DFT results

PBEsol, at 300 K with vibrations predicts that Sc2WAl3 (space group R-3m, no. 166) has a mean atomic volume at T = 300 K from the PBEsol functional with lattice vibrations of 17.91 Å³/atom.
PBEsol, at 300 K with vibrations predicts that Co3RuPd2 (space group P21/m, no. 11) has a mean atomic volume at T = 300 K from the PBEsol functional with lattice vibrations of 12.55 Å³/atom.